DFT results

* SrMg2(PO4)2 (P-3): DFT (r2SCAN) CBM effective mass 0.52 m_e
* VCuSb (I4/mmm, No. 139): DFT (r2SCAN) unscreened free-carrier plasma energy ħω_p 4.33 eV, minimum unscreened plasma energy over polarizations 2.47 eV, lowest plasmon excitation energy 16.54 eV, total solar absorptance of an opaque surface 47 %, visible light transmittance of a 10 nm film 27 %, hyperbolic window width 0.00 eV
* RbTbIn2I6 (R3, No. 146): r²SCAN+rVV10 ⟨V_Bader⟩(Rb) 29.5 Å3, ⟨V_Bader⟩(Tb) 18.0 Å3, ⟨V_Bader⟩(In) 33.4 Å3, ⟨V_Bader⟩(I) 53.9 Å3
* CaZnP14 (Pnma, No. 62): r²SCAN + spin-orbit coupling spin splitting of the valence band 0.00 meV, spin-splitting parameter α of the valence band 0.00 eV Å, conduction band spin-splitting energy 0.00 meV, conduction-band spin-splitting coefficient α 0.00 eV Å
* Ti2TaAl (Cmcm, No. 63): DFT (r2SCAN) orbital-resolved DOS at EF for Ti 3d (eV⁻¹ per Ti atom) 0.73, orbital-resolved DOS at EF for Ta 5d (eV⁻¹ per Ta atom) 0.64, orbital-resolved DOS at EF for Al 3p (eV⁻¹ per Al atom) 0.26
* Mg2TaVO6 (R3, No. 146): r²SCAN+U pressure coefficient of the band gap dE_g/dP -5.5 meV/GPa, calculated band-gap deformation potential dE_g/d ln V 1.03 eV, calculated logarithmic volume derivative of the minimum direct bandgap 0.91 eV, logarithmic derivative of the magnetic moment with respect to volume 0.14, inverse volume compressibility 189 GPa
* CrPdPt6 (P4/mmm, No. 123): DFT (r2SCAN) largest local spin moment inside an integration sphere 3.00 μB
* Sr3Pt2Al9 (Immm): DFT (r2SCAN) orbital-resolved DOS at EF for Sr 4d (eV⁻¹ per Sr atom) 0.52, orbital-resolved DOS at EF for Pt 5d (eV⁻¹ per Pt atom) 0.18, orbital-resolved DOS at EF for Al 3p (eV⁻¹ per Al atom) 0.31
* Nd2(SO4)3 (C2/c, No. 15): DFT (r2SCAN) C44 20.2 GPa, C55 35.5 GPa, C66 28.4 GPa, C15 5.5 GPa, C25 8.2 GPa, C35 -11.1 GPa
* Cu2NiSn (P4/mmm): DFT (r2SCAN) ⟨V_Bader⟩(Cu) 12.3 Å3, ⟨V_Bader⟩(Ni) 12.6 Å3, ⟨V_Bader⟩(Sn) 16.5 Å3
* VCrC (P21/c, No. 14): DFT (r2SCAN) orbital-resolved DOS at EF for V 3d (eV⁻¹ per V atom) 0.56, orbital-resolved DOS at EF for Cr 3d (eV⁻¹ per Cr atom) 0.59, orbital-resolved DOS at EF for C 2p (eV⁻¹ per C atom) 0.066
* C11H12OS2 (P-1, No. 2): r²SCAN+rVV10 electron effective mass at 19° from the a axis 5.5 m_e, electron effective mass at 17° from the c axis 17 m_e